## bixbyite indium oxide, fluorine in an interstitial position paired with zirconium at the indium position, charge +1, spin 1/2, on the In site with 6 O at a mean 2.19 Å, about C1 symmetry, nucleus: In with 6 O at 2.11 to 2.33 Å, 2.33 Å from the atom with the most spin
r2SCAN on HSE06 geometries results
remark: a lower, rearranged state exists
CQ(¹¹⁵In): 136 MHz
integrated spin magnetization in the atom's Voronoi volume: -0.003 electrons